{"compound": "W₅S₇Se₃", "space_group": "Cm", "method": "rVV10", "remark": "doubtful", "conduction-band effective mass [m0]": 0.59}
{"compound": "(101) Mo₄WSi₃ surface", "space_group": "I4/mcm", "system": "film thickness 4.4 Å", "method": "r2SCAN meta-GGA", "WF [eV]": 4.51}
{"compound": "GaIn₃P₄", "space_group": "R3m", "system": "Si-on-P substitution (site 4 of 8), 1/24 substitution", "method": "PET-OMat-S (machine-learned potential)", "energy of substitution [eV]": 1.64}
{"compound": "(110) GaCuPdIr surface", "space_group": "F-43m", "system": "film thickness 8.4 Å", "method": "optB88-vdW", "WF [eV]": 5.21}
{"compound": "Ca2CrNbO6", "space_group": "P21/c", "system": "(010) surface, 11.0 Å film", "method": "r2SCAN meta-GGA", "remark": "not the ground state", "ionization potential (IP) [eV]": 4.73}
{"compound": "(100) RhFeSrAs₂ surface", "space_group": "I-4m2", "system": "film thickness 7.9 Å", "method": "HSE06 hybrid DFT", "D(E) averaged from about 0.2 eV below to about 0.2 eV above E_F [states/eV per atom]": 0.305, "spin polarization around the Fermi energy [%]": 48.05, "maximum spin magnetic moment on a single atom [μB]": 3.041}
{"compound": "AuRh₃Y₄", "space_group": "P4/mmm", "system": "neutral Y antisite on the Rh site (site 2 of 2), supercell size: 32 atoms", "method": "mTASK", "D(E) averaged from about 0.4 eV below to about 0.4 eV above E_F [states/eV per atom]": 0.510}
{"compound": "Cd₃MgS₃Te", "space_group": "Cm", "system": "As-on-Te substitution (next to 3 Cd and 1 Mg), 1/4 substitution", "method": "HSE06 hybrid DFT", "remark": "doubtful: a missing or small moment may come from starting with too little spin, or none", "calculated largest E_g near the Fermi energy [eV]": 1.026, "calculated occupied-unoccupied gap [eV]": 0.000}
{"compound": "(110) full-Heusler SnPd₂Ti surface", "system": "film thickness 6.8 Å", "method": "r2SCAN+D3(BJ)", "calculated bandgap energy [eV]": 0.00}
{"compound": "NiAl2", "space_group": "I4/mmm", "method": "PET-MAD-S 1.6 (machine-learned potential)", "atomic volume [Å³/atom]": 15.0}
{"compound": "B₃AlNAsP₂", "space_group": "Pm", "method": "r2SCAN meta-GGA", "speed of sound (shear waves, polycrystal) [km s⁻¹]": 5.971, "Debye temperature Θ_D from the average sound velocity [K]": 850.2}
{"compound": "FeCo3Al2", "space_group": "P4/mmm", "system": "neutral Al-on-Fe antisite, 24-atom cell, from the pure elements", "method": "HSE06 hybrid DFT", "remark": "doubtful: it includes the strain energy of another functional's geometry", "E_f [eV]": 0.03}